compound; symmetry; method; result
barium copper chromium telluride BaCuCrTe3; P21/m, No. 11; r2SCAN+rVV10; "rms vibrational amplitude of Cr in the a direction at 298 K 0.098 Å; b-axis RMS displacement of Cr at 298 K 0.086 Å; root mean square atomic displacement (Cr, ∥ c, 298 K) 0.099 Å; rms vibrational amplitude of Te in the a direction at 298 K 0.109 Å; b-axis RMS displacement of Te at 298 K 0.095 Å; root mean square atomic displacement (Te, ∥ c, 298 K) 0.101 Å"
vanadium carbide V6C5; P3112, No. 151; r²SCAN; "root mean square atomic displacement (V, ∥ c, 298 K) 0.050 Å; 298 K rms displacement ⟨u_⊥c²⟩^(1/2) of vanadium atoms 0.050 Å; root mean square atomic displacement (C, ∥ c, 298 K) 0.056 Å; 298 K rms displacement ⟨u_⊥c²⟩^(1/2) of carbon atoms 0.057 Å"
MnZr(BO3)2; R-3, No. 148; r2SCAN+U; "root mean square atomic displacement (O, ∥ c, 298 K) 0.092 Å; 298 K rms displacement ⟨u_⊥c²⟩^(1/2) of oxygen atoms 0.074 Å"
Ca2ZrTiSi2O10; P-1, No. 2; r²SCAN; "rms vibrational amplitude of Ca in the a direction at 298 K 0.088 Å; b-axis RMS displacement of Ca at 298 K 0.077 Å; root mean square atomic displacement (Ca, ∥ c, 298 K) 0.145 Å; rms vibrational amplitude of Zr in the a direction at 298 K 0.072 Å; b-axis RMS displacement of Zr at 298 K 0.063 Å; root mean square atomic displacement (Zr, ∥ c, 298 K) 0.063 Å"
Mg2GeI6; P-31m, No. 162; r2SCAN+rVV10; "root mean square atomic displacement (Mg, ∥ c, 298 K) 0.168 Å; 298 K rms displacement ⟨u_⊥c²⟩^(1/2) of magnesium atoms 0.136 Å; root mean square atomic displacement (Ge, ∥ c, 298 K) 0.164 Å; 298 K rms displacement ⟨u_⊥c²⟩^(1/2) of germanium atoms 0.128 Å; root mean square atomic displacement (I, ∥ c, 298 K) 0.143 Å; 298 K rms displacement ⟨u_⊥c²⟩^(1/2) of iodine atoms 0.132 Å"
barium bismuth fluoride BaBi2F12; P-1, No. 2; r2SCAN+rVV10; "rms vibrational amplitude of Ba in the a direction at 298 K 0.115 Å; b-axis RMS displacement of Ba at 298 K 0.110 Å; root mean square atomic displacement (Ba, ∥ c, 298 K) 0.116 Å; rms vibrational amplitude of Bi in the a direction at 298 K 0.106 Å; b-axis RMS displacement of Bi at 298 K 0.101 Å; root mean square atomic displacement (Bi, ∥ c, 298 K) 0.100 Å"
CoZrSbO6; P42nm, No. 102; r2SCAN+U; "root mean square atomic displacement (O, ∥ c, 298 K) 0.068 Å; 298 K rms displacement ⟨u_⊥c²⟩^(1/2) of oxygen atoms 0.079 Å"
YCu2ScTe4; P2/m; r2SCAN+rVV10; "rms vibrational amplitude of Sc in the a direction at 298 K 0.124 Å; b-axis RMS displacement of Sc at 298 K 0.107 Å; root mean square atomic displacement (Sc, ∥ c, 298 K) 0.111 Å; rms vibrational amplitude of Te in the a direction at 298 K 0.102 Å; b-axis RMS displacement of Te at 298 K 0.103 Å; root mean square atomic displacement (Te, ∥ c, 298 K) 0.109 Å"
agmantinite (Ag2MnSnS4); -; r²SCAN; "rms vibrational amplitude of Sn in the a direction at 298 K 0.113 Å; b-axis RMS displacement of Sn at 298 K 0.118 Å; root mean square atomic displacement (Sn, ∥ c, 298 K) 0.115 Å; rms vibrational amplitude of S in the a direction at 298 K 0.136 Å; b-axis RMS displacement of S at 298 K 0.129 Å; root mean square atomic displacement (S, ∥ c, 298 K) 0.129 Å"
GeRuS; Pmn21, No. 31; r²SCAN; "rms vibrational amplitude of Ge in the a direction at 298 K 0.074 Å; b-axis RMS displacement of Ge at 298 K 0.061 Å; root mean square atomic displacement (Ge, ∥ c, 298 K) 0.063 Å; rms vibrational amplitude of Ru in the a direction at 298 K 0.053 Å; b-axis RMS displacement of Ru at 298 K 0.051 Å; root mean square atomic displacement (Ru, ∥ c, 298 K) 0.052 Å"
calcium hafnium oxide Ca2Hf3O8; C2/m, No. 12; r²SCAN; "rms vibrational amplitude of Ca in the a direction at 298 K 0.076 Å; b-axis RMS displacement of Ca at 298 K 0.080 Å; root mean square atomic displacement (Ca, ∥ c, 298 K) 0.085 Å; rms vibrational amplitude of Hf in the a direction at 298 K 0.074 Å; b-axis RMS displacement of Hf at 298 K 0.063 Å; root mean square atomic displacement (Hf, ∥ c, 298 K) 0.063 Å"
KCa(CO3)F; P-6m2; r²SCAN; "root mean square atomic displacement (O, ∥ c, 298 K) 0.157 Å; 298 K rms displacement ⟨u_⊥c²⟩^(1/2) of oxygen atoms 0.098 Å; root mean square atomic displacement (F, ∥ c, 298 K) 0.085 Å; 298 K rms displacement ⟨u_⊥c²⟩^(1/2) of fluorine atoms 0.173 Å"
barium neodymium scandium oxide BaNd2Sc2O7; P42/mnm, No. 136; r²SCAN; "root mean square atomic displacement (Ba, ∥ c, 298 K) 0.078 Å; 298 K rms displacement ⟨u_⊥c²⟩^(1/2) of barium atoms 0.085 Å; root mean square atomic displacement (Nd, ∥ c, 298 K) 0.060 Å; 298 K rms displacement ⟨u_⊥c²⟩^(1/2) of neodymium atoms 0.068 Å; root mean square atomic displacement (Sc, ∥ c, 298 K) 0.070 Å; 298 K rms displacement ⟨u_⊥c²⟩^(1/2) of scandium atoms 0.058 Å"
potassium calcium fluoride KCaF3; Pnma, No. 62; r²SCAN; "rms vibrational amplitude of K in the a direction at 298 K 0.141 Å; b-axis RMS displacement of K at 298 K 0.151 Å; root mean square atomic displacement (K, ∥ c, 298 K) 0.143 Å; rms vibrational amplitude of Ca in the a direction at 298 K 0.092 Å; b-axis RMS displacement of Ca at 298 K 0.094 Å; root mean square atomic displacement (Ca, ∥ c, 298 K) 0.094 Å"
Al2CO; Pna21; r²SCAN; "rms vibrational amplitude of Al in the a direction at 298 K 0.063 Å; b-axis RMS displacement of Al at 298 K 0.063 Å; root mean square atomic displacement (Al, ∥ c, 298 K) 0.065 Å; rms vibrational amplitude of C in the a direction at 298 K 0.062 Å; b-axis RMS displacement of C at 298 K 0.067 Å; root mean square atomic displacement (C, ∥ c, 298 K) 0.068 Å"
sodium barium protactinium oxide NaBa3PaO6; R-3c, No. 167; r²SCAN; "root mean square atomic displacement (Na, ∥ c, 298 K) 0.093 Å; 298 K rms displacement ⟨u_⊥c²⟩^(1/2) of sodium atoms 0.148 Å; root mean square atomic displacement (Ba, ∥ c, 298 K) 0.089 Å; 298 K rms displacement ⟨u_⊥c²⟩^(1/2) of barium atoms 0.091 Å; root mean square atomic displacement (Pa, ∥ c, 298 K) 0.068 Å; 298 K rms displacement ⟨u_⊥c²⟩^(1/2) of protactinium atoms 0.070 Å"
La3MgBi5 intermetallic; P63/mcm, No. 193; r2SCAN+rVV10; "root mean square atomic displacement (La, ∥ c, 298 K) 0.102 Å; 298 K rms displacement ⟨u_⊥c²⟩^(1/2) of lanthanum atoms 0.116 Å; root mean square atomic displacement (Mg, ∥ c, 298 K) 0.112 Å; 298 K rms displacement ⟨u_⊥c²⟩^(1/2) of magnesium atoms 0.142 Å; root mean square atomic displacement (Bi, ∥ c, 298 K) 0.106 Å; 298 K rms displacement ⟨u_⊥c²⟩^(1/2) of bismuth atoms 0.114 Å"
CuZn(OH)3Cl; P21/m, No. 11; r2SCAN+rVV10; "rms vibrational amplitude of Cu in the a direction at 298 K 0.084 Å; b-axis RMS displacement of Cu at 298 K 0.090 Å; root mean square atomic displacement (Cu, ∥ c, 298 K) 0.124 Å; rms vibrational amplitude of Zn in the a direction at 298 K 0.092 Å; b-axis RMS displacement of Zn at 298 K 0.084 Å; root mean square atomic displacement (Zn, ∥ c, 298 K) 0.135 Å"
PbCuP2O7; P21/c; r²SCAN; "rms vibrational amplitude of Pb in the a direction at 298 K 0.096 Å; b-axis RMS displacement of Pb at 298 K 0.101 Å; root mean square atomic displacement (Pb, ∥ c, 298 K) 0.110 Å; rms vibrational amplitude of Cu in the a direction at 298 K 0.097 Å; b-axis RMS displacement of Cu at 298 K 0.075 Å; root mean square atomic displacement (Cu, ∥ c, 298 K) 0.078 Å"
ScV(PO4)2; C2/m, No. 12; r2SCAN+U; "rms vibrational amplitude of P in the a direction at 298 K 0.060 Å; b-axis RMS displacement of P at 298 K 0.060 Å; root mean square atomic displacement (P, ∥ c, 298 K) 0.067 Å; rms vibrational amplitude of O in the a direction at 298 K 0.080 Å; b-axis RMS displacement of O at 298 K 0.081 Å; root mean square atomic displacement (O, ∥ c, 298 K) 0.080 Å"
KLi3B4O8; R-3; r²SCAN; "root mean square atomic displacement (K, ∥ c, 298 K) 0.151 Å; 298 K rms displacement ⟨u_⊥c²⟩^(1/2) of potassium atoms 0.107 Å; root mean square atomic displacement (Li, ∥ c, 298 K) 0.113 Å; 298 K rms displacement ⟨u_⊥c²⟩^(1/2) of lithium atoms 0.120 Å; root mean square atomic displacement (B, ∥ c, 298 K) 0.081 Å; 298 K rms displacement ⟨u_⊥c²⟩^(1/2) of boron atoms 0.078 Å"
indium gallium nitride InGa7N8; Cm, No. 8; r²SCAN; "rms vibrational amplitude of N in the a direction at 298 K 0.064 Å; b-axis RMS displacement of N at 298 K 0.064 Å; root mean square atomic displacement (N, ∥ c, 298 K) 0.064 Å"
calcium zinc phosphide Ca2Zn2P3; C2/m, No. 12; r²SCAN; "rms vibrational amplitude of Ca in the a direction at 298 K 0.096 Å; b-axis RMS displacement of Ca at 298 K 0.093 Å; root mean square atomic displacement (Ca, ∥ c, 298 K) 0.086 Å; rms vibrational amplitude of Zn in the a direction at 298 K 0.102 Å; b-axis RMS displacement of Zn at 298 K 0.093 Å; root mean square atomic displacement (Zn, ∥ c, 298 K) 0.095 Å"
KPF6; R-3, No. 148; r²SCAN; "root mean square atomic displacement (K, ∥ c, 298 K) 0.145 Å; 298 K rms displacement ⟨u_⊥c²⟩^(1/2) of potassium atoms 0.164 Å; root mean square atomic displacement (P, ∥ c, 298 K) 0.133 Å; 298 K rms displacement ⟨u_⊥c²⟩^(1/2) of phosphorus atoms 0.122 Å; root mean square atomic displacement (F, ∥ c, 298 K) 0.177 Å; 298 K rms displacement ⟨u_⊥c²⟩^(1/2) of fluorine atoms 0.161 Å"